{"formula": "amorphous In-Ga-Zn oxide (In:Ga:Zn = 2:2:1)", "case": "O atom (neighbours Ga at 1.83 Å (which has 4 O), Ga at 1.84 Å (4 O), In at 2.27 Å (6 O)), defect-free, quenched sample 8, 1 eV broadening, energy scale calibrated to ZnO's measured peak", "xc": "LAK with a full core hole on r2SCAN geometries", "remark": "such values missed their lab check; a learned potential made the glass", "oxygen K-edge XAS onset (0.25 Mb cross-section threshold) [eV]": 532.01, "spectral centroid E_c of the oxygen K-edge absorption in the range 528 to 548 eV [eV]": 538.78, "E_peak (O K-edge XAS, peak 1 of 4) [eV]": 534.1, "O K-edge absorption peak energy (2nd of 4 peaks) [eV]": 536.1, "O K-edge XANES peak position (peak 3 of 4) [eV]": 538.5, "photon energy of the 4th of 4 absorption maxima at the oxygen K edge [eV]": 544.1}
{"formula": "monoclinic ZrO2", "sg": "#14", "case": "Ge-Si pair (Ge(Zr)–Si(Zr)), charge +1, spin 1/2, about C1 symmetry, nucleus: Zr with 7 O at 2.04 to 2.27 Å, 2.25 Å from the atom with the most spin", "xc": "HSE", "remark": "the isotropic part is numerically unsure by about 3 MHz; the isotropic part lacks core polarization", "⁹¹Zr isotropic hyperfine coupling constant [MHz]": 5.65}
{"formula": "gas-phase reaction SiClI3 + HI → SiI4 + HCl", "xc": "ωB97M-V//ωB97X-D3(BJ)", "remark": "this method missed its lab check on activation energies", "ΔH‡(298 K) relative to separated reactants on the singlet surface [kJ mol⁻¹]": 179.9}
{"formula": "wz-AlN with a cation-site Y concentration of 33.3%", "case": "ε = +1% (biaxial), (0001) film, Al32Y16N48 SQS supercell, collective wurtzite-to-wurtzite inversion via the layered-hexagonal geometry", "xc": "LDA", "remark": "the same calculation in r2SCAN+rVV10 missed its lab check; real films switch at far lower fields", "intrinsic E_c from the steepest slope of the path (forward) [MV/cm]": 24.0, "homogeneous-switching coercive field from the path's steepest slope, backward [MV/cm]": 24.2}
{"formula": "amorphous gallium zinc oxide with an atomic Ga:Zn ratio of 2:1", "case": "mean spectrum of 8 random O atoms, non-defective cell, melt-quench realization 8, spectrum broadened by 1 eV, photon energies calibrated using the experimental ZnO peak", "xc": "r2SCAN with half a core hole", "remark": "such values missed their lab check; a learned potential made the glass", "oxygen K-edge XAS onset (0.25 Mb cross-section threshold) [eV]": 532.73, "spectral centroid E_c of the oxygen K-edge absorption in the range 528 to 548 eV [eV]": 539.24, "E_peak (O K-edge XAS, peak 1 of 2) [eV]": 536.0, "O K-edge absorption peak energy (2nd of 2 peaks) [eV]": 538.3}
{"formula": "single Mg atom adsorbed on clean InAs(110)", "xc": "transition-state theory on HSE06//r2SCAN+rVV10 with r2SCAN+rVV10's prefactor", "remark": "the same calculation in r2SCAN+rVV10 missed its lab check on barriers; the adatom is metastable, as it's lower once it enters or rearranges the surface", "single-path hopping rate in the most favorable direction at 25 °C [s⁻¹]": 2.6, "single-path hopping rate in the most favorable direction at 100 °C [s⁻¹]": 780, "single-path hopping rate in the most favorable direction at 250 °C [s⁻¹]": 520000, "single-path hopping rate in the most favorable direction at 400 °C [s⁻¹]": 1.9e+07}
{"formula": "dissociation of adsorbed H2 into 2 adsorbed H on Al/Ir-terminated IrAl(110) precovered with N(CH3)2 at 2.9 per nm²", "case": "slab cell with a surface area of 1.02 nm²", "xc": "optB88-vdW//rev-vdW-DF2", "remark": "the same calculation in rev-vdW-DF2 missed its lab check on clean surfaces' barriers; the saddle is mainly another motion than the bond's breaking", "E_TS − E_IS, with the adsorbed reactant as initial state [eV]": 0.28, "reverse activation energy relative to the separately adsorbed products [eV]": 1.52, "transition-state energy relative to the gas-phase reactant [eV]": 0.17}
{"formula": "reaction Al(hfac)* → Al* + hfac* on Cu(111)", "case": "hfac: hexafluoroacetylacetonate", "xc": "harmonic transition-state theory on optB88-vdW//rev-vdW-DF2", "remark": "the same calculation in rev-vdW-DF2 missed its lab check on barriers", "base-10 logarithm of the forward reaction rate constant in s⁻¹ at 200 °C": -8.3, "base-10 logarithm of the forward reaction rate constant in s⁻¹ at 300 °C": -4.3, "base-10 logarithm of the forward reaction rate constant in s⁻¹ at 400 °C": -1.5, "log10 of the site-normalized backward rate constant in s⁻¹ at unit coverages, 300 °C": 13.1}